DFT results

* orthorhombic Mn5SiO12 (Cmmm, no. 65): r²SCAN spin-spiral twist rate q 352 ° per nm, spin-spiral period 10 Å, deviation from collinearity of the nearest mutually rotated spins in the spin spiral 81 degrees